[GGA-PBEsol] rhombohedral Mg1 N2 Ti1 (No. 166), +3% biaxial (0001) strain at constant perpendicular cell length: E_strained − E_unstrained = 29.19 meV atom⁻¹, avg. in-plane stress (+ = tension) = 15.44 GPa
[r²SCAN] La2Pd2O5 (P42/m), +3% shear strain between [001] and [110]: E_strained − E_unstrained = 1.927 meV atom⁻¹, σ_shear = 1.459 GPa
[r²SCAN] tetragonal Al1 Cu1 In1 Li1 Te4 (No. 82), +2% axial strain in the [110] direction: E_strained − E_unstrained = 1.830 meV atom⁻¹, axial stress under uniaxial loading (tensile positive) = 0.959 GPa
[LDA] rhombohedral Hg1 S1 Se1 Zn1 (No. 160), (0001) biaxial strain, ε = -0.5%: E_strained − E_unstrained = 0.380 meV atom⁻¹, avg. in-plane stress (+ = tension) = -0.524 GPa
[r²SCAN+D3(BJ)-ATM] orthorhombic Li2O (lithium oxide) (No. 62), +2.4% biaxial (001) strain at constant perpendicular cell length: E_strained − E_unstrained = 5.634 meV atom⁻¹, avg. in-plane stress (+ = tension) = 4.809 GPa
[r²SCAN] hexagonal Ca2 I1 N1 (No. 194), (10-10) biaxial strain, ε = +1%: E_strained − E_unstrained = 1.611 meV atom⁻¹, avg. in-plane stress (+ = tension) = 1.114 GPa
[GGA-PBEsol] rhombohedral C2 Si1 Ti1 (No. 160), -1% axial strain in the [0001] direction: E_strained − E_unstrained = 1.250 meV atom⁻¹, axial stress under uniaxial loading (tensile positive) = -3.278 GPa
[CHGNet 0.3.0 (machine-learned potential)] HfTa2WO10 (P4mm), +1.8% shear strain between [110] and [001]: E_strained − E_unstrained = 0.459 meV atom⁻¹, σ_shear = 0.528 GPa
[CHGNet 0.3.0 (machine-learned potential)] cubic gallium nitride, (001) biaxial strain, ε = -0.8%: E_strained − E_unstrained = 1.010 meV atom⁻¹, avg. in-plane stress (+ = tension) = -1.540 GPa
[BEEF-vdW] tetragonal Hf1 N2 O1 Zr1 (No. 107), +0.5% axial strain in the [110] direction: E_strained − E_unstrained = 0.267 meV atom⁻¹, axial stress under uniaxial loading (tensile positive) = 1.117 GPa
[r²SCAN] orthorhombic B4 P3 Sb1 (No. 38), +1.5% axial strain in the [001] direction: E_strained − E_unstrained = 2.509 meV atom⁻¹, axial stress under uniaxial loading (tensile positive) = 4.185 GPa
[SevenNet-0 (machine-learned potential)] Ta4AlW5 (P4/mmm), +1% biaxial strain in the (001) plane: E_strained − E_unstrained = 1.939 meV atom⁻¹, avg. in-plane stress (+ = tension) = 1.891 GPa
[r²SCAN] tetragonal La2 O2 P1 Sb1 Zn2 (No. 99), +3% uniaxial deformation along [100], cell otherwise fixed: E_strained − E_unstrained = 8.537 meV atom⁻¹, axial stress under uniaxial loading (tensile positive) = 4.441 GPa
[GGA-PBEsol] B-tantalum pentoxide (No. 15), (001) biaxial strain, ε = -0.5%: E_strained − E_unstrained = 0.514 meV atom⁻¹, avg. in-plane stress (+ = tension) = -1.372 GPa
[PET-OMAD-S (machine-learned potential)] Si3C2 (Cm), +1.6% biaxial strain in the (001) plane, other dimensions held: E_strained − E_unstrained = 6.245 meV atom⁻¹, avg. in-plane stress (+ = tension) = 5.142 GPa
[r²SCAN] rhombohedral Nb1 Rb3 Se1 Te3 (No. 160), +2.4% biaxial (0001) strain at constant perpendicular cell length: E_strained − E_unstrained = 3.587 meV atom⁻¹, avg. in-plane stress (+ = tension) = 0.539 GPa
[r²SCAN] orthorhombic Hg1 Se1 Te3 Zn3 (No. 25), +2.25% [100]/[010] shear strain: E_strained − E_unstrained = 0.639 meV atom⁻¹, σ_shear = 0.319 GPa
[r²SCAN+D3(BJ)] NaScBi2O6 (R3), +3% biaxial strain in the (0001) plane, other dimensions held: E_strained − E_unstrained = 22.24 meV atom⁻¹, avg. in-plane stress (+ = tension) = 8.078 GPa
[GGA-PBEsol] MgCu2HfTe4 (I-42m), -1% biaxial strain in the (001) plane: E_strained − E_unstrained = 0.902 meV atom⁻¹, avg. in-plane stress (+ = tension) = -0.500 GPa
[MACE-MPA-0 (machine-learned potential)] trigonal Cd6 S1 Se7 Zn2 (No. 156), +4.5% biaxial (0001) strain at constant perpendicular cell length: E_strained − E_unstrained = 32.17 meV atom⁻¹, avg. in-plane stress (+ = tension) = 3.737 GPa
[TM] cubic Al3 In1 Se4 (No. 221), -0.8% axial strain in the [110] direction: E_strained − E_unstrained = 0.141 meV atom⁻¹, axial stress under uniaxial loading (tensile positive) = -0.237 GPa
[CHGNet 0.3.0 (machine-learned potential)] fluorite-type cobalt disilicide, -3% axial strain in the [111] direction: E_strained − E_unstrained = 3.015 meV atom⁻¹, axial stress under uniaxial loading (tensile positive) = -2.992 GPa
[PET-OMat-S+D3(BJ) (machine-learned potential)] trigonal Ga1 In2 N3 (No. 164), +1.5% uniaxial deformation along [0001], cell otherwise fixed: E_strained − E_unstrained = 3.043 meV atom⁻¹, axial stress under uniaxial loading (tensile positive) = 5.468 GPa
[GGA-PBEsol] trigonal Cd4 Mg2 S3 Se3 (No. 156), (0001) biaxial strain, ε = +2%: E_strained − E_unstrained = 5.317 meV atom⁻¹, avg. in-plane stress (+ = tension) = 1.631 GPa